{"formula": "monoclinic Ga2PAs", "sg": "Pm", "case": "+2.4% biaxial strain in the (010) plane", "xc": "PBE", "strain-induced change in total energy [meV per atom]": 11.96, "⟨σ∥⟩ (tension positive) [GPa]": 3.437}